DFT results

Experiment gives TeZn (F-43m) an ionisation energy of 5.79 eV. Calculations on the wurtzite TeZn (11-20) surface (film 4.4 angstroms in thickness) with PBEsol yield an E_vac − E_VBM of 5.67 eV.